Simulation summary

Calculations on CO-precovered Ir(111) (7.8 CO per nm²) with adsorbed CH2 (cell cross-section 1.03 nm^2) with rev-vdW-DF2 (remark: the layer rearranges into a higher form than its reference, and a lower one may exist) yield a shortest bond from adsorbate C to surface Ir of 2.08 Å and a C-H bond length within the adsorbate of 1.10 Å.